Computed values

Formula & Functional & Remark & Result \\
\hline
antiferroelectric PbZrO$_{3}$ (100)/cubic RuSi (110) stack & r2SCAN+rVV10 with HSE06 band edges & - & VBM of PbZrO$_{3}$ relative to RuSi -1.10 eV; CBM of PbZrO$_{3}$ relative to RuSi 1.74 eV \\
Ir (111) on top of OsB$_{2}$ (110) & r2SCAN+rVV10 & - & interfacial cleavage energy 4.33 J/m²; W$_{ad}$ (capped at 2γ_metal) 4.33 J/m²; contact angle (CA) 61 degrees; vertical distance across the interface 1.80 Å \\
orthorhombic Si$_{2}$N$_{2}$O (110)/tetragonal Ca$_{2}$ZnN$_{2}$ (001) stack & r2SCAN+rVV10 & - & work of separation (WoS) 2.84 J/m²; shortest distance across the interface 1.76 Å; interface dipole 3.73 eV \\
rhombohedral PdCoO$_{2}$ (01$\bar{1}$5) contact to orthorhombic ThS$_{2}$ (001) & r2SCAN+rVV10 with HSE06 band edges & this method failed a lab check: a barrier's change between two metals on one substrate & electron Schottky barrier 0.51 eV; hole Schottky barrier 1.13 eV \\
tetragonal Cu$_{2}$CdGeSe$_{4}$ (103)/zircon-type HfSiO$_{4}$ (101) stack & r2SCAN+rVV10 with HSE06 band edges & - & VBM of Cu$_{2}$CdGeSe$_{4}$ relative to HfSiO$_{4}$ 2.91 eV; CBM of Cu$_{2}$CdGeSe$_{4}$ relative to HfSiO$_{4}$ -3.56 eV \\
tetragonal AgAlS$_{2}$ (101)/tetragonal K$_{2}$MgH$_{4}$ (001) stack & r2SCAN+rVV10 with HSE06 band edges & - & VBM of AgAlS$_{2}$ relative to K$_{2}$MgH$_{4}$ -0.13 eV; CBM of AgAlS$_{2}$ relative to K$_{2}$MgH$_{4}$ -1.54 eV \\
cubic ScSb (100) contact to hexagonal InGaO$_{3}$ (11$\bar{2}$0) & r2SCAN+rVV10 with HSE06 band edges & this method failed a lab check: a barrier's change between two metals on one substrate & electron Schottky barrier -0.20 eV; hole Schottky barrier 3.50 eV \\
Cu$_{2}$Sb/Ge (001) stack & r²SCAN & - & energy per unit interface area 0.56 J/m² \\